First-principles data

rhombohedral BBe2N5W2 (R3m) by r²SCAN with spin-orbit coupling → valley splitting of the valence edge in r2SCAN 0.000 meV
tetragonal AuH2Pb4Rb3 (P-4m2) by r²SCAN with spin-orbit coupling → valley splitting of the valence edge in r2SCAN 0.000 meV
trigonal H3K3Pb2Sn4 (P31m) by r²SCAN with spin-orbit coupling → valley splitting of the valence edge in r2SCAN 0.000 meV
orthorhombic BiCaLi (Pnma) by r²SCAN with spin-orbit coupling → valley splitting of the valence edge in r2SCAN 0.000 meV